Calculated properties

lead titanium tin oxide (PbTi2SnO6) (Fm-3m)
functional: HSE06
enthalpy of formation: -2.3 eV atom⁻¹

Sc-Co-Ga compound Sc2Co3Ga (R-3m)
functional: optB86b-vdW
electronic DOS in a window of about ±0.2 eV centered on the Fermi energy: 1.189 states/eV per atom